Computed values

- Mn₂Te₂Se [R-3m]: r2SCAN+rVV10 bandgap calculated with spin–orbit coupling (SOC) 0.00 eV
- ZnPd₂Zr [Fm-3m]: DFT-r2SCAN Pd–Zn nearest-neighbor distance 2.77 angstrom, Zr–Pd nearest-neighbor distance 2.77 angstrom
- CaAg4 [I4/m]: DFT-r2SCAN hyperbolic bandwidth 0.00 eV, mean imaginary dielectric constant ε₂ due to interband transitions at wavelengths of 800 to 2500 nm 25
- VTaTl₆S₈ [P-43m]: r2SCAN+rVV10 volume per atom 27.2 A^3/atom
- GaPd₅Mg [P4/mmm]: DFT-r2SCAN real part of the dielectric function at 633 nm -5.0, imaginary part of the dielectric constant at a wavelength of 633 nm 20
- Ni₂AsSe₃ [P-3m1]: r2SCAN+rVV10 EFG V_zz (As) 13.0 ×10²¹ V/m², (V_xx − V_yy)/V_zz at the As site 0.00, magnitude of C_Q(As) 98.0 MHz, highest-frequency As NQR line 49.0 MHz, EFG V_zz (Se) 4.79 ×10²¹ V/m², (V_xx − V_yy)/V_zz at the Se site 0.11
- Pd₂CoSc₃ [P4/mmm]: DFT-r2SCAN volume per atom 17.1 A^3/atom
- AlGa₅Sc [P4/mmm]: DFT-r2SCAN calculated bandgap energy 0.00 eV
- ScCeNaCl₆ [C2/c]: r2SCAN+U hull distance 42 meV/atom, density ρ 2.82 g/cc
- Cu₂PdZr₃ [P4/mmm]: DFT-r2SCAN D(E_F) 0.74 per eV per atom
- NaInTeSe [Cc]: r2SCAN+rVV10 enthalpy of formation -0.84 eV per atom
- ScI₃ [R-3]: DFT-HSE06 calculated bandgap energy 3.04 eV
- UThRb₂N₄ [P2/m]: DFT-r2SCAN EFG V_zz (Th) 79.5 ×10²¹ V/m², (V_xx − V_yy)/V_zz at the Th site 0.48, magnitude of C_Q(Th) 5975 MHz, highest-frequency Th NQR line 1721 MHz, EFG V_zz (U) 73.5 ×10²¹ V/m², (V_xx − V_yy)/V_zz at the U site 0.37
- Zn₁₀Rh₁₈NiB₈ [P4/mbm]: DFT-r2SCAN D(E_F) 0.28 per eV per atom
- Cu₄SrP₃ [P4/mmm]: DFT-r2SCAN real part of the dielectric function at 633 nm 8.1, imaginary part of the dielectric constant at a wavelength of 633 nm 6.7
- SbTeI [C2/m]: r2SCAN+rVV10 shear modulus μ 10.1 GPa, tensile modulus 26.0 GPa, Poisson's ratio 0.29, density ρ 5.83 g/cc, bulk modulus −V(∂P/∂V) 19.6 GPa, A^U 0.92 [measured: SbTeI (orthorhombic): density = 5.96 g/cm³ (X-ray density)]
- PaLi₂I₆ [P-31c]: r2SCAN+rVV10 Li–I nearest-neighbor distance 3.00 angstrom, Pa–I nearest-neighbor distance 3.03 angstrom
- tetradymite (Bi₂Te₂S) [R-3m]: r2SCAN+rVV10 conduction-band effective mass 0.13 m_e
- La3Sn2Ge2 [Immm]: DFT-r2SCAN closest Ge–Ge contact distance 2.45 angstrom, Sn–Ge nearest-neighbor distance 2.80 angstrom, La–Ge nearest-neighbor distance 3.22 angstrom
- GaZr₂Y₂Sb [I4mm]: DFT-r2SCAN magnitude of C_Q(Ga) 3.60 MHz, highest-frequency Ga NQR line 1.80 MHz, EFG V_zz (Sb) 1.60 ×10²¹ V/m², (V_xx − V_yy)/V_zz at the Sb site 0.00, magnitude of C_Q(Sb) 21.0 MHz, highest-frequency Sb NQR line 6.29 MHz
- MnTlBr₆ [C2/m]: r2SCAN+U+rVV10 enthalpy of formation -0.66 eV per atom
- 1T-ZrTe2 [P-3m1]: r2SCAN+rVV10 D(E_F) 0.20 per eV per atom
- Ga₃ZnCa [I4mm]: DFT-r2SCAN real part of the dielectric function at 633 nm -4.0, imaginary part of the dielectric constant at a wavelength of 633 nm 33
- Bi₂TeSeI₂ [Pm]: r2SCAN+rVV10 conduction-band effective mass 0.28 m_e